Calculated properties

[SevenNet-0 (machine-learned potential)] Ag4GeCS6 [Cm, No. 8] (remark: doubtful: the cell and its end members may not have kept one structure): energy of mixing from Ag2GeS3 and Ag2CS3 in the Cmc21 structure = 43.96 meV/atom